DFT results

- TaZr2C3 [P4/nmm]: HSE06 hybrid DFT calculated bandgap energy 0.0 eV
- V4CN [P-3m1], on the lattice of Ta4CN: HSE06 hybrid DFT calculated bandgap energy 0.0 eV
- PtPdSe4 [P21/c]: revPBE0 calculated bandgap energy 1.7 eV
- Cs2CoCl5F [I4mm]: PBEsol+DMFT calculated bandgap energy 0.0 eV
- NaAlSe2 [C2/c], +1.6% biaxial strain in the (001) plane, other dimensions held: r2SCAN meta-GGA calculated bandgap energy 3.2 eV
- elpasolite Cs2NaScBr6: HSE06 hybrid DFT calculated bandgap energy 4.6 eV
- MgCd2Zn2O5 [R3m], -2% biaxial strain in the (10-10) plane: HSE06 hybrid DFT calculated bandgap energy 1.8 eV
- Pb4S2SeTe [Cm]: HSE06 hybrid DFT calculated bandgap energy 0.9 eV